[DFT-HSE06] Dy2O3 in Ia-3, Cr on Dy's site, on the 8a site with 6 O neighbours at a mean 2.28 Å: nearest-neighbour Cr–O distance, charge state +2 = 1.78 Å, Δr(Cr) from the lattice site, q = +2 = 0.10 Å, nearest-neighbour Cr–O distance, charge state +1 = 1.93 Å, Δr(Cr) from the lattice site, q = +1 = 0.01 Å, nearest-neighbour Cr–O distance, charge state 0 = 2.08 Å, Δr(Cr) from the lattice site, q = 0 = 0.00 Å
[DFT-HSE06] rhombohedral ordered PbZr0.5Ti0.5O3 in R3m, Cr interstitial: nearest-neighbour Cr–O distance, charge state +5 = 1.71 Å, nearest-neighbour Cr–O distance, charge state +1 = 1.99 Å, nearest-neighbour Cr–O distance, charge state 0 = 1.98 Å
[DD-RSH-CAM] rhombohedral YOF in R-3m, Cr on Y's site: nearest-neighbour Cr–O distance, charge state -3 = 2.03 Å, Δr(Cr) from the lattice site, q = -3 = 0.76 Å